Simulation summary

* rock salt-type AlN:Be,Sn (16.7% Be, 16.7% Sn, relative to all cations), stress-free, one quasi-random Al32Be8Sn8N48 cell: r2SCAN+rVV10 (remark: the same calculation in HSE06 missed its lab check) computed band gap (counting any defect levels) 3.5 eV
* tetragonal (P42/nmc) Hf$_{0.5}$Zr$_{0.5}$O$_{2}$:Cr with Cr at a cation-site fraction of 18.8% and compensating V_O at an O-site fraction of 4.69%, stress-free, one quasi-random Hf13Zr13Cr6O61 cell: HSE06 on r2SCAN+rVV10 geometries (remark: not checked against measurements; the tetragonal cell is distorted, and is tetragonal only on average; an electronic state is unsure) computed band gap (counting any defect levels) 3.3 eV
* polar orthorhombic (Pca21) Hf$_{0.75}$Zr$_{0.25}$O$_{2}$ with Si on 3.12% of the cation sites, stress-free, one quasi-random Hf23Zr8SiO64 cell, lowest unconstrained path found for polarization reversal in 32 formula units: HSE06 on r2SCAN+rVV10 geometries computed band gap (at the transition state) 5.9 eV
* rock salt GaN with Fe on 4.17% of the cation sites, stress-free, one quasi-random Ga46Fe2N48 cell: HSE06 on r2SCAN+rVV10 geometries (remark: this method missed its lab check) computed band gap (counting any defect levels) 1.8 eV
* Al/H co-substituted polar orthorhombic ZrO$_{2}$, Al at 6.25% of the cation sublattice and H at 3.12% of the anion sublattice, stress-free, one quasi-random Zr30Al2O62H2 cell, uniform polarization reversal through the tetragonal structure: HSE06 on r2SCAN+rVV10 geometries computed band gap (at the transition state) 5.4 eV
* Hf$_{0.5}$Zr$_{0.5}$O$_{2}$, tetragonal, S.G. P42/nmc, 12.5% of cation sites occupied by Ti, clamped to the polar phase's (111) plane at -2% biaxial strain, in its own lowest orientation, one quasi-random Hf14Zr14Ti4O64 cell: DFT (r2SCAN) (remark: not checked against measurements; the tetragonal cell is distorted, and is tetragonal only on average) computed band gap (counting any defect levels) 3.6 eV
* α-PbO2-type TiO2 with 1 La for Ti and 1 Cl for O in 16 formula units, lowest arrangement found, stress-free, space group P1: HSE06 on r2SCAN+rVV10 geometries (remark: not checked against measurements; the α-PbO2-type cell is partly reconstructed; the α-PbO2-type cell's phonons weren't tested) computed band gap 3.9 eV
* tetragonal (P42/nmc) Hf0.5Zr0.5O2 with Al on 3.12% of the cation sites, Gd on 3.12% of the cation sites and compensating vacancies on 1.56% of the O sites, stress-free, one quasi-random Hf15Zr15AlGdO63 cell: r2SCAN+rVV10 (remark: not checked against measurements; 4f levels left out) computed band gap (counting any defect levels) 4.6 eV
* rock salt-type AlN:Be,Zr (8.33% Be, 8.33% Zr, relative to all cations), stress-free, one quasi-random Al40Be4Zr4N48 cell: DFT (r2SCAN) (remark: the same calculation in HSE06 missed its lab check) computed band gap (counting any defect levels) 2.4 eV
* Ga$_{2}$S$_{2}$Se quintuple layer of α-In$_{2}$Se$_{3}$ type (S-Ga-Se-Ga-S from the top), relaxed from a polar start, fourfold metal below and sixfold above: DFT-LDA (remark: not checked against measurements) computed band gap 0.9 eV
* antipolar o-ZrO$_{2}$ (Pbca), clamped to the polar phase's (101) plane at -2% biaxial strain, in its own lowest orientation: HSE06 on r2SCAN+rVV10 geometries (remark: not checked against measurements) computed band gap 5.5 eV
* tetragonal (P42/nmc) HfO$_{2}$:Ag with Ag at a cation-site fraction of 6.25% and compensating V_O at an O-site fraction of 4.69%, stress-free, one quasi-random Hf30Ag2O61 cell: HSE06 on r2SCAN+rVV10 geometries (remark: not checked against measurements; the tetragonal cell is distorted, and is tetragonal only on average) computed band gap (counting any defect levels) 4.3 eV
* (Nd, Al) co-substituted perovskite SrTiO$_{3}$ (6 Nd on Sr sites and 6 Al on Ti sites per 8 formula units), one quasi-random cell, stress-free, space group Amm2: HSE06 on r2SCAN+rVV10 geometries (remark: not checked against measurements; 4f levels left out) computed band gap 4.5 eV
* barium-doped ZrO$_{2}$ in the polar Pca2_1 phase, Ba on 6.25% of cation sites with compensating V_O on 3.12% of O sites, clamped to the polar phase's (111) plane at 0% biaxial strain, in its own lowest orientation, one quasi-random Zr30Ba2O62 cell: HSE06 on r2SCAN+rVV10 geometries (remark: not checked against measurements) computed band gap (counting any defect levels) 5.2 eV
* (Sr, Zr) co-substituted perovskite BaTiO$_{3}$ (4 Sr on Ba sites and 4 Zr on Ti sites per 8 formula units), one quasi-random cell, stress-free, space group P1: r2SCAN+rVV10 (remark: not checked against measurements) computed band gap 3.0 eV
* Al$_{0.75}$Sc$_{0.25}$N with dual cation substitution by Mg (4.17%) and Si (4.17%) in the layered-hexagonal (h-BN-type) phase, layers held planar, stress-free, one quasi-random Al32Sc12Si2Mg2N48 cell: DFT (r2SCAN) (remark: the same calculation in HSE06 missed its lab check) computed band gap (counting any defect levels) 2.3 eV
* a bilayer of SnSSe (Se-Sn-S from the bottom) on HfSe2 in AbC AbC stacking, sites lettered from the bottom, anions in capitals, strained to a common lattice: rev-vdW-DF2 (remark: not checked against measurements) computed band gap 0.4 eV
* HfO$_{2}$:(Si,Sn) in the polar Pca2₁ phase, on 3.12% and 3.12% of cation sites respectively, stress-free, one quasi-random Hf30SiSnO64 cell, lowest unconstrained path found for polarization reversal in 32 formula units: HSE06 on r2SCAN+rVV10 geometries computed band gap (at the transition state) 5.7 eV
* strontium-doped Hf$_{0.5}$Zr$_{0.5}$O$_{2}$ in the polar Pca2_1 phase, Sr on 3.12% of cation sites with compensating V_O on 1.56% of O sites, (111) film at -2% biaxial strain, one quasi-random Zr16Hf15SrO63 cell: DFT (r2SCAN) (remark: not checked against measurements) computed band gap (counting any defect levels) 4.1 eV
* P21/c HfO$_{2}$ with 6.25% of the cations replaced by Pr, charge-balanced by O vacancies at 1.56% site concentration, stress-free, one quasi-random Hf30Pr2O63 cell: HSE06 on r2SCAN+rVV10 geometries (remark: not checked against measurements; 4f levels left out) computed band gap (counting any defect levels) 5.1 eV
* anatase TiO2 with 1 In for Ti and 1 Sb for Ti in 16 formula units, lowest arrangement found, stress-free, space group P1: DFT (PBEsol) (remark: not checked against measurements) computed band gap 2.2 eV
* rock salt Al0.75Sc0.25N with As on 2.08% of the anion sites, stress-free, one quasi-random Al36Sc12N47As cell: HSE06 on r2SCAN+rVV10 geometries (remark: this method missed its lab check) computed band gap (counting any defect levels) 2.6 eV
* Ruddlesden-Popper Sr4Ti3O10 with 1 Pb for Sr in 2 formula units, stress-free, space group P1: HSE06 on r2SCAN+rVV10 geometries (remark: not checked against measurements) computed band gap 2.6 eV
* rock salt-type GaN:Li,Ta (8.33% Li, 8.33% Ta, relative to all cations), stress-free, one quasi-random Ga40Li4Ta4N48 cell: HSE06 on r2SCAN+rVV10 geometries (remark: this method missed its lab check) computed band gap (counting any defect levels) 2.8 eV